DFT results

Crystal & Symmetry & System & Functional & Remark & Ionization energy [eV] \\
\hline
Cs2PdPt2Se4 & Fmmm & (110) surface, 5.7 Å film & DFT (PBEsol) & doubtful: the cells may differ in a second way, such as a distortion that only some of them made, so their differences needn't come from the stated change & 3.54 \\